[r2SCAN] monoclinic Tl2Cu2NpS4 (No. 12): size of the spin moment per neptunium atom with spin-orbit interaction included = 2.82 μ_B, total spin moment M_spin with spin–orbit coupling (SOC) = 2.86 μB per formula unit
[r2SCAN+U] InUCl5 (C2/c): size of the spin moment per uranium atom with spin-orbit interaction included = 1.73 μ_B
[r2SCAN+rVV10] orthorhombic BaVTe3 (No. 36): size of the spin moment per vanadium atom with spin-orbit interaction included = 1.78 μ_B, size of the spin moment per tellurium atom with spin-orbit interaction included = 0.16 μ_B, total spin moment M_spin with spin–orbit coupling (SOC) = 1.19 μB per formula unit
[r2SCAN] triclinic NaYbF4 (No. 1): size of the spin moment per ytterbium atom with spin-orbit interaction included = 0.90 μ_B, total spin moment M_spin with spin–orbit coupling (SOC) = 0.92 μB per formula unit